DFT results

crystal & symmetry & theory & splitting between the spin-up and spin-down valence band maxima [eV] \\
\hline
calcium indate (CaIn$_{2}$O$_{4}$) & #62 & a calculation of effective masses (r2SCAN on HSE06's structure, without spin-orbit coupling) & 0.00 \\
MgCdGe2P4 & I-4 & a calculation of effective masses (r2SCAN on HSE06's structure, without spin-orbit coupling) & 0.00 \\
CuCdAlTe3 & C2221 & a calculation of effective masses (r2SCAN on HSE06's structure, without spin-orbit coupling) & 0.00 \\
CdI2-type hafnium disulphide & - & a calculation of effective masses (r2SCAN on HSE06+D3's structure, without spin-orbit coupling) & 0.00 \\
ordered Ag$_{2}$Ge$_{0.875}$Si$_{0.125}$O$_{3}$ & #1 & a calculation of effective masses (r2SCAN on HSE06's structure, without spin-orbit coupling) & 0.00 \\
HfSe2 & P-3m1 & a calculation of effective masses (r2SCAN on HSE06+D3's structure, without spin-orbit coupling) & 0.00 \\
Bi$_{2}$Mg$_{4}$O$_{9}$ & #165 & a calculation of effective masses (r2SCAN on HSE06's structure, without spin-orbit coupling) & 0.00 \\
Sr$_{3}$Zr$_{2}$O$_{7}$ & #139 & a calculation of effective masses (r2SCAN on HSE06's structure, without spin-orbit coupling) & 0.00 \\
NiSiO3 & C2/c & r2SCAN+U & 0.00 \\